First-principles data

* GaN, pair made of interstitial fluorine and a germanium substitutional on gallium, minimum-energy configuration at every charge state: HSE06 (remark: the pair may not be bound; not checked against measurements) transition level (2+/0) above Ev 0.22 eV, pressure coefficient of ε(+2/0) − EV -16 meV/GPa, d[EC − ε(+2/0)]/dP 54 meV/GPa
* HfO2 in Pca21, Na on Hf's site: r²SCAN with HSE06 band edges + a polaron self-interaction correction (remark: a charge may not be stable; the host's gap may be too narrow; the carriers probably lie mostly on the host's atoms) triple acceptor level (2-/3-) above Ev 1.48 eV, triple acceptor level (2-/3-) below Ec 4.60 eV
* single Sb adatom on a suspended Sb monolayer with the buckled hexagonal structure: r²SCAN+rVV10 (remark: such values missed their lab check) donor level (+/0) above Ev -0.33 eV, donor level (+/0) below Ec 1.83 eV, defect level ε(+1/0) with respect to the vacuum level -5.40 eV, acceptor level (0/-) above Ev 1.17 eV, acceptor level (0/-) below Ec 0.33 eV, defect level ε(0/-1) with respect to the vacuum level -3.90 eV
* AlAs, interstitial chromium: r²SCAN with HSE06 band edges (remark: a lower state may be missing; less sure for a partly filled d or f shell; a charge may not be stable) double donor level (2+/+) above Ev 0.14 eV, double donor level (2+/+) below Ec 1.95 eV